DFT results

compound	space group	case	theory	remark	result
surface step Ir(hfac)* + O* → Ir* + CF3C(O)2CHC(CF3)O* on Ir(100)	-	hfac: hexafluoroacetylacetonate	harmonic transition-state theory on RPBE//rev-vdW-DF2	only an estimate, as no saddle converged	log10 of the forward rate coefficient in s⁻¹ per surface site at 200 °C, for unit coverages of the reactants 1.4; log10 of the forward rate coefficient in s⁻¹ per surface site at 300 °C, for unit coverages of the reactants 3.5; log10 of the forward rate coefficient in s⁻¹ per surface site at 400 °C, for unit coverages of the reactants 5.0; log10 of the reverse rate constant in s⁻¹ at 300 °C, per site at unit coverages 7.6
O-containing As vacancy near the interface of Al2O3 on an Ga-terminated GaAs(001) surface	-	1.7 Å inside GaAs from interface 1, the cation-terminated top GaAs (001) surface capped by Al2O3	HISS	one site in one model; includes a wider rearrangement of the stack; not checked against measurements	binding energy with respect to atomic O (positive = exothermic binding), q = -1 → -1 5.53 eV
AlH3* on Al-terminated Ni2Al3(10-11)	-	-	optB88-vdW//rev-vdW-DF2	the same calculation in rev-vdW-DF2 missed its lab check	surface binding energy of the adsorbate, E_b (negative if bound) -2.32 eV; ΔE_form with Al(s) and H2(g) as reference states -1.11 eV
rutile O2Sn	#136	substitutional platinum impurity at the tin site, charge +1, spin 1/2, about D2h symmetry, nucleus: O with 1 Pt at 1.94 Å and 2 Sn at 2.16 Å, 1.94 Å from the atom with the most spin, mean of 2 alike	r2SCAN on HSE06 geometries	in a test radical the isotropic part was over 25% off the all-electron value	¹⁷O hyperfine coupling (A_xx + A_yy + A_zz)/3 -23.6 MHz; electron–nuclear dipolar coupling constant T for ¹⁷O (A∥ = A_iso + 2T) -29.9 MHz
cubic AlOs	#221	-	RPBE on rescaled r2SCAN geometries	not checked against measurements	bulk ballistic conductance per unit area along [010] at 300 K 1.23 ×10¹⁵ S/m²
amorphous Ga-Zn mixed oxide with a molar Ga-to-Zn ratio of 1:1	-	O atom (bonded to 2 Ga and 1 Zn; 2.49 Å from the defect) at an O vacancy holding one H (charge -1; as H on metal; the missing O was bonded to 2 Ga and 1 Zn; nearest metals Zn at 1.7 Å, Ga at 1.9 Å, Zn at 2.5 Å, Zn at 3.0 Å and Ga at 3.1 Å)	LAK on r2SCAN geometries	such values missed their lab check; a learned potential made the glass; metals trap two of the electrons; includes a lasting rearrangement of the glass	electric quadrupole coupling constant C_Q of the O-17 nucleus 4.16 MHz
the reaction Ni(CH2CHCH2)(Cp)* → Ni(cyclo[CCHCHCHCH])(CH2CHCH2)* + H* on Ni/Si-terminated NiSi(111) precovered with 1.7 CH2CHCH2 per nm²	-	1.16 nm² cell	r2SCAN+rVV10//rev-vdW-DF2	the same calculation in rev-vdW-DF2 missed its lab check on clean surfaces' barriers; the barrier may be far too high, as the path may not begin at the reactant's lowest pose	activation energy (E_a) relative to the adsorbed reactant state 0.91 eV; transition-state energy relative to the gas-phase reactant -1.12 eV
hydroxylated α-Al2O3(0001) (15.3 bridging OH/nm²)	-	band of the bend of OH bonded to two Al and Hf (the higher in wavenumber of 2 such; one mode per cell) at the reacting site after the step O-H* + O-Hf(OH)3* → (O)2Hf(OH)2* + H2O (earlier: HfCl4 binds at O-H and loses Cl as HCl, then H2O replaces the grafted group's Cl with OH, releasing HCl (three times)), A_cell = 1.4 nm²	GGA-PBEsol	such values missed their lab check in r2SCAN+rVV10; the product may have lower forms	harmonic normal-mode frequency 1033 cm⁻¹
amorphous In-Zn oxide (In:Zn = 1:5)	-	Zn atom (bonded to 5 O; 3.74 Å from the defect) at interstitial H (charge -1; as H on metal; nearest metals Zn at 1.7 Å, In at 1.9 Å, Zn at 2.7 Å, Zn at 2.8 Å and Zn at 3.0 Å)	r²SCAN	such values missed their lab check; a learned potential made the glass; usually not the lowest form at this charge; includes a lasting rearrangement of the glass; the sign means little, as η is near 1	⁶⁷Zn C_Q -11.1 MHz; EFG asymmetry parameter η 0.92
clean Ge(001)-2×1	-	reaction SbH3(g) → SbH2* + H* (dissociative adsorption; SbH2 goes to the Ge atom and H to the Sn atom) at neighbouring atoms of two dimers in one row (bare Ge and bare Sn), 2.56 nm² cell	RPBE//r2SCAN+rVV10	not checked against measurements	pre-reaction adsorption energy, negative when bound -0.15 eV; ΔE_rxn from the separated reactants to the product -0.53 eV
one Se atom on free-standing monolayer h-BN, six-atom hole of one ring	-	-	r2SCAN+rVV10	barely checked against measurements	atomic binding energy at the strongest binding site (free-atom reference, exothermic positive) 5.53 eV; energy of the deepest site relative to adsorption on the pristine sheet -5.08 eV
amorphous Ga-Zn mixed oxide with a molar Ga-to-Zn ratio of 1:5	-	Ga atom (bonded to 4 O; 3.53 Å from the defect) at an O vacancy holding one H (charge -1; as H on metal; the missing O was bonded to 2 Ga and 1 Zn; nearest metals Ga at 1.6 Å, Zn at 2.0 Å, Ga at 2.9 Å, Zn at 3.0 Å and Zn at 3.3 Å)	HSE06 on r2SCAN geometries	such values missed their lab check; a learned potential made the glass; metals trap two of the electrons, and in HSE06 such forms are almost never as stable as charge +1	NQCC C_Q for Ga-71 -18.1 MHz
2H-MoSe2:Mn (P63/mmc, [Mn] = 6.7×10²⁰ cm⁻³, 4.17% of Mo sites)	-	bulk van der Waals crystal, ordered neutral dopants, lattice fixed at undoped-host r2SCAN+rVV10 values, mm2 (C2v) site, without spin-orbit coupling	LAK on r2SCAN+rVV10 geometries	not checked against measurements; another form is close in energy, and other methods may prefer it; the valence band edge is ill-defined	calculated average energy of the lowest majority-spin dopant band in the gap above the VB edge 0.16 eV; calculated E_IB,bottom − E_V for the lowest majority-spin impurity band in the gap 0.09 eV; calculated maximum energy of the lowest majority-spin defect band in the gap above the valence band edge 0.19 eV; filling of the lowest majority-spin dopant-induced band inside the gap 100 %; percentage of the lowest majority-spin impurity band in the gap residing on Mn 9 %; Mn-neighbor fraction of the lowest majority-spin IB in the gap 13 %
HfN	Fm-3m	Be migration by the vacancy mechanism, on N's site, paired with a vacancy of N	r²SCAN	not checked against measurements	vacancy–solute binding energy, positive for attraction 0.18 eV
AlN	-	substitutional boron impurity at the aluminum site adjacent to a substitutional scandium impurity at the aluminum site, charge 0, atom: N with 1 B at 1.62 Å, 2 Al at 1.91 to 1.92 Å and 1 Sc at 2.08 Å, 1.6 Å from the defect	HSE06 ΔSCF on r2SCAN geometries	such values missed their lab check	change in nitrogen 1s binding energy from its perfect-crystal value -0.12 eV
sinoite (N2OSi2)	-	substitutional boron impurity at the silicon site adjacent to a nitrogen-on-oxygen antisite defect, charge +1, spin 1/2, about C1 symmetry, nucleus: O with 2 Si at 1.60 to 1.64 Å, 4.02 Å from the atom with the most spin	HSE	-	¹⁷O hyperfine coupling (A_xx + A_yy + A_zz)/3 -0.61 MHz; electron–nuclear dipolar coupling constant T for ¹⁷O (A∥ = A_iso + 2T) -1.24 MHz; C_Q(¹⁷O) -5.41 MHz; EFG asymmetry parameter η 0.13; net spin within the atom's Voronoi cell 0.006 electrons; p contribution to the site's PAW-sphere spin magnetisation 0.005 electrons